With r2SCAN+rVV10, we obtain for monoclinic NTb₃Te₃ (P2₁/c, no. 14) (remark: 4f levels left out) a gap slope with pressure of -53.5 meV/GPa, a calculated gap slope with log volume of 2.91 eV, a calculated least direct gap slope with log volume of 2.91 eV and a hydrostatic bulk modulus of 54.4 GPa.

With r²SCAN, we obtain for BiOF (Pbcm) a gap slope with pressure of 53.3 meV/GPa, a calculated gap slope with log volume of -3.20 eV, a calculated least direct gap slope with log volume of -3.20 eV and a hydrostatic bulk modulus of 60.2 GPa.

With r²SCAN, we obtain for monoclinic O₁₀S₃Sr (P2₁/c, no. 14) a gap slope with pressure of 73.4 meV/GPa, a calculated gap slope with log volume of -1.76 eV, a calculated least direct gap slope with log volume of -1.68 eV and a hydrostatic bulk modulus of 24.0 GPa.

Calculations on monoclinic MnPS₃ (C2/m, no. 12) with r2SCAN+rVV10 yield a gap slope with pressure of -96.5 meV/GPa, a calculated gap slope with log volume of 2.57 eV, a calculated least direct gap slope with log volume of 2.19 eV, a log moment slope with log volume of 0.08 and a hydrostatic bulk modulus of 26.6 GPa.

Calculations on triclinic AsBiMnO₅ (P1̄, no. 2) with r2SCAN+U yield a gap slope with pressure of -13.6 meV/GPa, a calculated gap slope with log volume of 0.78 eV, a calculated least direct gap slope with log volume of 0.87 eV, a log moment slope with log volume of 0.02 and a hydrostatic bulk modulus of 57.4 GPa.

Calculations on tetragonal O₇Rb₂SrTa₂ (I4/mmm, no. 139) with r²SCAN yield a gap slope with pressure of 8.1 meV/GPa, a calculated gap slope with log volume of -0.71 eV, a calculated least direct gap slope with log volume of 0.40 eV and a hydrostatic bulk modulus of 86.7 GPa.

Calculations on rhombohedral NbO₆TaV₂ (R3, no. 146) with r2SCAN+U yield a gap slope with pressure of -4.9 meV/GPa, a calculated gap slope with log volume of 0.88 eV, a calculated least direct gap slope with log volume of 0.55 eV, a log moment slope with log volume of 0.89 and a hydrostatic bulk modulus of 178 GPa.

With r²SCAN, we obtain for rhombohedral AlF₆K₂Li (R3̄m, no. 166) a gap slope with pressure of 140 meV/GPa, a calculated gap slope with log volume of -7.30 eV, a calculated least direct gap slope with log volume of -7.30 eV and a hydrostatic bulk modulus of 52.1 GPa.

Calculations on monoclinic Dy₂OS₂ (P2₁/c, no. 14) with r²SCAN (remark: 4f levels left out) yield a gap slope with pressure of -17.4 meV/GPa, a calculated gap slope with log volume of 1.72 eV, a calculated least direct gap slope with log volume of 2.22 eV and a hydrostatic bulk modulus of 98.7 GPa.

Calculations on Rb₂Fe(SO₄)₂·6H₂O Tutton salt with r2SCAN+U yield a gap slope with pressure of -6.2 meV/GPa, a calculated gap slope with log volume of 0.16 eV, a calculated least direct gap slope with log volume of 0.17 eV, a log moment slope with log volume of 0.00 and a hydrostatic bulk modulus of 25.9 GPa.

Calculations on Mg2FeV3O11 (P-1) with r2SCAN+U yield a gap slope with pressure of -11.0 meV/GPa, a calculated gap slope with log volume of 1.36 eV, a calculated least direct gap slope with log volume of 0.94 eV, a log moment slope with log volume of 0.05 and a hydrostatic bulk modulus of 124 GPa.

With r2SCAN+U, we obtain for tetragonal MnO₅Sr₃ (I4/mcm, no. 140) a gap slope with pressure of -3.0 meV/GPa, a calculated gap slope with log volume of 0.26 eV, a calculated least direct gap slope with log volume of 0.33 eV, a log moment slope with log volume of 0.17 and a hydrostatic bulk modulus of 89.0 GPa.